Crystal; Space group; System; Method; Theoretical band gap E_g [eV]
ordered Mg0.5Zn0.5Se; R-3m, #166; -3.6% isotropic strain within the (10-10) plane; ωB97X; 5.40
ordered Cs0.5Rb0.5LaO2; P-6m2, #187; -; hybrid DFT (HSE06); 4.45
La4Al2O; I4/mmm, #139; lattice fixed to that of La4Ga2O; hybrid DFT (HSE06); 0.00
Al2B2PAs3; Cm; -; DFT (LDA); 0.47
ordered Sn0.125Ge0.75Si0.125; I-4, #82; -; DFT (r2SCAN); 0.35
BeCu2SnTe4; I-4, #82; [100] axis strained by -2.4%, remaining dimensions unchanged; hybrid DFT (HSE06); 0.83
Na2CaGeCl6; R3, #146; -2.25% isotropic strain within the (0001) plane; DD-PBE0; 6.21
CsKAuP; P2_1/m, #11; -; hybrid DFT (HSE06); 1.44